Calculated properties

ordered Ga0.875Al0.125As (space group F-43m), Ru_i, chemically ordered alloy by G₀W₀@r2SCAN + r2SCAN relaxation energies (remark: a lower state may be missing; spin-orbit coupling matters here, and is left out; less sure for a partly filled d or f shell; a charge may not be stable; not converged with the cell's size; not checked against measurements) => (2+/+) double donor level above the valence band 0.42 eV
gaseous Mo(EtCp)2H2, name: bis(ethylcyclopentadienyl)dihydridomolybdenum by G0W0@ωB97X-D3(BJ)//ωB97X-D3(BJ) (remark: not checked against measurements) => binding energy of occupied level 13, counted from the highest, with levels of like energy grouped 13.7 eV, binding energy of occupied level 14, counted from the highest, with levels of like energy grouped 14.4 eV, binding energy of occupied level 15, counted from the highest, with levels of like energy grouped 15.3 eV, binding energy of occupied level 16, counted from the highest, with levels of like energy grouped 16.6 eV, binding energy of occupied level 17, counted from the highest, with levels of like energy grouped 17.6 eV, binding energy of occupied level 18, counted from the highest, with levels of like energy grouped 18.0 eV
F-decorated V_N near the interface between HfO2 and GaN(0001), d = 1.5 Å into GaN, interface 1: Ga-polar GaN(0001)/HfO2 by HISS (remark: one site in one model; includes a wider rearrangement of the stack; its depth differs with its charge; not checked against measurements) => dissociation energy for release of a free F atom, defect charge q = 0 in both initial and final states 5.48 eV
a-InGaZnO (In:Ga:Zn = 2:3:1), O atom (bonded to 1 In, 1 Ga and 1 Zn at 1.89 to 2.11 Å), non-defective cell, melt-quench realization 6 by LAK on r2SCAN geometries (remark: such values missed their lab check; a learned potential made the glass) => oxygen-17 quadrupolar coupling C_Q 4.45 MHz
a-InGaZnO (In:Ga:Zn = 2:1:3), Zn atom (bonded to 4 O; to 5 O without the defect; 2.32 Å from the defect) at an O vacancy (charge 0; the missing O was bonded to 3 In and 1 Zn; nearest metals In at 1.9 Å, Zn at 2.3 Å, In at 2.4 Å, In at 2.5 Å and Zn at 2.8 Å) by r2SCAN (remark: not checked against measurements; a learned potential made the glass; it may ionize in a larger cell; with the core hole its sign may differ) => Zn 1s binding energy shift in the initial-state approximation, relative to the Zn mean in the pristine film 0.28 eV, defect-induced initial-state shift in the Zn 1s binding energy of the same atom 0.48 eV
gaseous OsF4, name: osmium tetrafluoride by binary-encounter-Bethe (BEB) theory on G0W0 levels//ωB97X-D3(BJ) (remark: not checked against measurements; a ground state's spin is unsure) => Maxwellian EII rate coefficient at kT_e = 2 eV 4.3e-17 m³/s, Maxwellian EII rate coefficient at kT_e = 3 eV 6e-16 m³/s, Maxwellian EII rate coefficient at kT_e = 5 eV 6e-15 m³/s, Maxwellian EII rate coefficient at kT_e = 10 eV 4.4e-14 m³/s
rutile MgF2 (space group P42/mnm), interstitial Ru by r2SCAN with HSE06 band edges (remark: a lower state may be missing; a further charge may be stable) => lowest charge state that is stable -2 e
clean germanium (111) surface with a 2×2 array of adatoms, reaction Ga(CH3)3(g) → Ga(CH3)2* + CH3* (dissociative adsorption; Ga(CH3)2 goes to the Ge rest atom and CH3 to the Ge adatom) at an adatom and the nearest rest atom (bare Ge and bare Ge), 1.66 nm² surface cell by RPBE//r2SCAN+rVV10 (remark: not checked against measurements) => ΔE_ads before reaction (negative if bound) 0.08 eV, E(product) − E(separated reactants) -0.49 eV
(10-10) LaCl3, reaction La(OH)* + Cl* + H2O(g) → La(OH)2* + HCl(g) at a top La atom (originally bonded to 8 Cl), 1.96 nm² surface cell by RPBE//r2SCAN+rVV10 (remark: not checked against measurements) => ligand-uptake reaction energy 0.13 eV
near-interfacial oxygen vacancy in the SiO2/Si(001) system, a-SiO2 side, 3.1 Å from interface 2, site with 2 Si nearest neighbors by TASK (remark: one site in one model; the carrier is trapped on other atoms nearby; its rebonding leaves an atom further out short of a bond; the defect moves or rebonds away from this site; not converged with the cell's size; the same calculation in HSE06 missed its lab check) => disproportionation energy U_eff for 2 D^q → D^(q+1) + D^(q−1), q = +1 -0.80 eV
an adlayer of atomic N on Si/Ti-terminated Ti5Si3(0001), 1.44 nm² cell by optB88-vdW//rev-vdW-DF2 (remark: not checked against measurements; the surface itself rearranges) => adsorbate formation energy averaged over the layer, 8.3 nm⁻², with the chemical potential set by N2(g) -2.16 eV, adsorbate formation energy averaged over the layer, 18.8 nm⁻², with the chemical potential set by N2(g) -1.54 eV
amorphous In-Ga-Zn oxide (In:Ga:Zn = 5:1:6), O atom (bonded to 3 In and 1 Ga at 1.83 to 2.65 Å), defect-free, quenched sample 5 by r2SCAN with semicore states (remark: such values missed their lab check; a learned potential made the glass) => oxygen-17 quadrupolar coupling C_Q 3.50 MHz
α-GaN, nearest-neighbor V_Ga–Si_Ga pair, spin state with total moment 1 μB for defect charge -1 and 0 μB for defect charge -2 by HISS (remark: such values missed their lab check) => emission FWHM at 0 K for electron capture in charge state -1 0.46 eV, PL FWHM (0 K, hole capture, initial charge -2) 0.44 eV
amorphous In-Zn-O with In:Zn = 1:3, In atom (bonded to 5 O and 1 H; to 6 O without the defect; 2.20 Å from the defect) at an O vacancy holding one H (charge +1; as H on metal; the missing O was bonded to 1 In and 3 Zn; nearest metals Zn at 1.7 Å, Zn at 2.2 Å, In at 2.2 Å, Zn at 2.5 Å and Zn at 3.2 Å) by LAK on r2SCAN geometries (remark: such values missed their lab check, which had only other elements; a learned potential made the glass; the sign means little, as η is near 1) => QCC C_Q for In-115 220 MHz
the reaction CH3NC(CH3)O* → CH3C(O)NCH2* + H* on Co(0001) by rev-vdW-DF2 (remark: this method missed its lab check) => activation energy (Ea) relative to the adsorbed reactant state 0.68 eV
4L GaSe (stacking sequence AbbA CaaC AccA CbbC, from the bottom), anion positions in capital letters, lowest atomic plane first by r2SCAN+rVV10 (remark: not checked against measurements) => theoretical band-gap energy 1.72 eV
α-quartz SiO2, Ir_Si, charge -2, spin 1/2, about C1 symmetry, nucleus: O with 1 Si at 1.58 Å and 1 Ir at 2.05 Å, part of the defect, 2.05 Å from the atom with the most spin by HSE06 => smallest-magnitude principal value of the ¹⁷O hyperfine tensor 0.65 MHz, ¹⁷O principal hyperfine coupling constant (middle by magnitude) 0.96 MHz, oxygen-17 hyperfine interaction tensor eigenvalue farthest from zero 1.65 MHz, core-polarization contribution to the ¹⁷O isotropic hyperfine coupling constant -0.82 MHz
a-InGaZnO (In:Ga:Zn = 4:2:3), In atom (bonded to 6 O; 3.87 Å from the defect) at an O vacancy holding one H (charge -1; as H on metal; the missing O was bonded to 1 In, 1 Ga and 2 Zn; nearest metals Zn at 1.6 Å, Ga at 1.7 Å, Zn at 2.0 Å, In at 2.6 Å and Zn at 3.2 Å) by LAK on r2SCAN geometries (remark: such values missed their lab check, which had only other elements; a learned potential made the glass; it may ionize in a larger cell; metals trap two of the electrons, and in HSE06 such forms are almost never as stable as charge +1; the sign means little, as η is near 1) => QCC C_Q for In-115 -269 MHz
monoclinic HfO2, space group P21/c, with Mg on 3.12% and W on 3.12% of cation sites, zero external stress, random alloy modelled by one Hf30MgWO64 SQS by r2SCAN+rVV10 => tr(ε^S)/3 (static, relative) 17.8, smallest principal static relative permittivity, strain-clamped 14.5, intermediate principal value of the clamped static dielectric tensor 18.6, maximum principal value of the clamped static dielectric tensor (constant strain) 20.3
diamond(111), with one H on each top C atom, after adsorbing 1.1 O per nm², 0.88 nm² surface cell by r2SCAN+rVV10 (remark: from a provisional projection) => ⟨ICOHP⟩_O–C for added O bonded to 1 C and 1 H -11.43 eV, average O–C bond order (ICOBI) for added O coordinated to 1 C and 1 H 0.93, ⟨ICOHP⟩_O–H for added O bonded to 1 C and 1 H -9.57 eV, mean ICOBI(O–H) bond order, added O bonded to 1 C and 1 H 0.82
amorphous Ga-Zn-O with Ga:Zn = 5:1, O atom (neighbours Ga at 1.83 Å (which has 4 O), Ga at 1.88 Å (4 O), Ga at 1.90 Å (4 O); 3.55 Å from the defect) at an O vacancy with one H 3.9 Å away (charge +1; as H on metal; the missing O was bonded to 3 Ga; the metals nearest to the vacant site are Ga at 1.8 Å, Ga at 2.1 Å, Ga at 2.4 Å, Ga at 2.9 Å and Ga at 3.2 Å) by r2SCAN (remark: not checked against measurements; a learned potential made the glass; without the cell's charged background, about 0.2 eV higher per unit of positive charge; with the core hole its sign may differ) => O 1s binding energy shift in the initial-state approximation, relative to the O mean in the pristine film 0.56 eV, defect-induced initial-state shift in the O 1s binding energy of the same atom 0.86 eV
amorphous WO3, reaction W-O + H2S → W-SH + H-O of one molecule with one W-O bond, mean over 3 typical bonds by PBE0-D3(BJ) on r2SCAN+rVV10 geometries (remark: the same calculation in r2SCAN+rVV10 missed its lab check on reaction energies; a learned potential made the glass; its cells are open ones, with large voids; the search is unsure in glasses with a metal; at some sites the attacked bond doesn't fully break) => reaction energy relative to the gas-phase molecule and the pristine glass (negative = exothermic) -0.02 eV
Zr(NMe2)4 adsorbed on fluorinated bixbyite In2O3(111), with 3.4 bridging F per nm², molecular adsorption, coverage 0.56 nm⁻² by HSE06-D3//r2SCAN+rVV10 (remark: not checked against measurements; a bond of the surface opens) => adsorbate binding energy Eb (more negative = stronger binding) -3.14 eV
the reaction N2H4* → NH2NH* + H* on Mo(110) precovered with 2.3 (EtCp) per nm², 1.75 nm² cell by r2SCAN+rVV10//rev-vdW-DF2 (remark: not checked against measurements) => ΔEr (each adsorbed species calculated separately) -1.43 eV
•N≡Ga3 dangling bond with an added F, near the interface of Al2O3 on Al0.25Ga0.75N(0001), d = 1.2 Å into Al0.25Ga0.75N, interface 2: N-polar Al0.25Ga0.75N(000-1)/Al2O3 by HISS (remark: one site in one model; shallow levels aren't counted; a lower structure may be missing; the passivant doesn't stay bonded at the defect; the defect moves or rebonds away from this site; its depth differs with its charge) => lowest-energy charge state with the Fermi level at the Al0.25Ga0.75N valence band edge 0.00 e, q(EF = E_CBM), Al0.25Ga0.75N -2 e
monoclinic ZrO2, nearest-neighbor Sr_Zr–F_O pair, charge 0, spin 1/2, on the O site with 3 Zr at a mean 2.09 Å, about C1 symmetry, nucleus: O with 2 Zr at 2.05 to 2.12 Å, 1 O at 2.09 Å and 1 Sr at 2.38 Å, with the most spin by PBEsol on HSE06 geometries (remark: this charge is never the stable one) => ¹⁷O Fermi contact term -37.2 MHz, ¹⁷O anisotropic HFCC A_aniso (A∥ = A_iso + 2A_aniso) -75.7 MHz, quadrupolar coupling constant χ of oxygen-17 -7.24 MHz, net unpaired spin inside the atomic Voronoi polyhedron 0.483 electrons
otherwise bare InP(110), reaction H2(g) + Cl* → H* + HCl(g) (exchange with a surface group; the molecule's H atom bonds to the surface group's Cl atom, and the rest of the molecule stays on the surface) at a surface In atom, H on an adjacent P, 1.47 nm² surface cell by RPBE//r2SCAN+rVV10 (remark: not checked against measurements; that state lies past the path's highest saddle) => ΔE_ads before reaction (negative if bound) 0.03 eV
amorphous In-Zn-O with In:Zn = 5:1, H atom (neighbours In at 1.91 Å (which has 5 O), In at 1.98 Å (5 O); nearest O at 2.52 and 2.63 Å) at an O vacancy holding one H (charge -1; as H on metal; the missing O was bonded to 3 In; nearest metals In at 1.8 Å, In at 2.1 Å, In at 2.4 Å, In at 3.4 Å and In at 3.6 Å) by LAK on r2SCAN geometries (remark: such values missed their lab check, which had only other elements; a learned potential made the glass; it may ionize in a larger cell; metals trap two of the electrons, and in HSE06 such forms are almost never as stable as charge +1) => ²H C_Q 0.057 MHz, quadrupole asymmetry parameter η 0.06
reaction chd* → cyclo[CH2CHCHCHCHCH]* + H* on Ir(111) precovered with 1.9 (Cp) per nm², 1.61 nm² cell, chd: 1,3-cyclohexadiene by harmonic transition-state theory on rev-vdW-DF2 (remark: this method missed its lab check on clean surfaces' barriers; the layer has a lower arrangement that the search missed; any barrier to entering the layer is left out; may be too fast, as any rise to the separated fragments isn't counted) => log10 of the reactive uptake coefficient at 300 °C, excluding site blocking by the layer 0.0
MgO (space group Fm-3m), Li on Mg's site, charge -1 by r2SCAN (remark: such values missed their lab check) => average change in oxygen 1s binding energy from its perfect-crystal value for 6 atoms 2.2 Å from the defect center (initial-state approximation) -0.78 eV
w-AlN, Na_Al, charge +1, spin 3/2, about C3v symmetry, nucleus: Al with 4 N at 1.87 to 1.91 Å, 1.91 Å from the atom with the most spin, mean of 3 alike by DD-PBE0 on HSE06 geometries (remark: the isotropic part lacks core polarization) => isotropic component of the aluminum-27 hyperfine interaction -7.81 MHz, ²⁷Al dipolar hyperfine coupling b (A∥ = a_iso + 2b) 0.40 MHz
VN (space group P-6m2), Au migration by the interstitial mechanism by PBEsol on r2SCAN geometries (remark: not checked against measurements) => migration barrier within the (001) plane 1.55 eV, Em (3D) 1.55 eV, highest saddle-point energy along the Au diffusion path relative to bulk Au 17.25 eV